At the DFT-HSE06 level, an aluminum atom occupying a tin lattice site (Al_Sn) in rutile tin dioxide (P4₂/mnm) (charge 0, spin 1/2, about C2v symmetry, nucleus: Sn with 6 O at 2.06 to 2.09 Å, 4.86 Å from the atom with the most spin, mean of 4 alike) (remark: the isotropic part lacks core polarization) shows a principal ¹¹⁹Sn hyperfine coupling constant of smallest magnitude of 10.2 MHz, an intermediate-magnitude principal component of the tin-119 hyperfine interaction of 12.0 MHz and a largest-magnitude ¹¹⁹Sn A-tensor principal component of 12.0 MHz.